NH-terminated TiN(111) (1 ML of NH on the sites of the next N layer), N atom (bonded to N and 3 Ti of the surface) of adsorbed atomic N, surface coverage 1.08 nm⁻²; r2SCAN+rVV10 (remark: an idealized termination; a bond of the surface opens); bond length from adsorbate N to surface N: 1.36 Å; shortest N–Ti bond length to the surface: 1.99 Å; longest adsorbate–surface N–Ti bond: 2.04 Å; vertical distance above the highest heavy atom of the adsorbate-free surface: 0.1 Å
a-Si₃N₄ with 4.3 F/nm² and 4.3 NH/nm², surface N atom (bonded to N and 2 Si; 3.3 Å below the adsorbate-free surface's top heavy atom) beside adsorbed atomic O, surface coverage 0.86 nm⁻²; r2SCAN+rVV10 (remark: one small patch, and a learned potential made the glass; the surface is metastable, as it has a lower form; a bond of the surface opens); bonded N–N distance: 1.45 Å; shortest N–Si bond length: 1.73 Å; largest bonded N–Si distance: 1.76 Å
fluorine-terminated m-HfO₂(001) with a bridging F density of 7.6 nm⁻², N atom (bonded to N and O) of intact adsorbed N2O, surface coverage 0.95 nm⁻²; r2SCAN+rVV10 (remark: one of several forms of this termination; the surface is metastable, as it has a lower form); bonded N–N distance: 1.12 Å; interatomic distance between bonded N and O atoms: 1.20 Å; vertical distance above the highest heavy atom of the adsorbate-free surface: 1.7 Å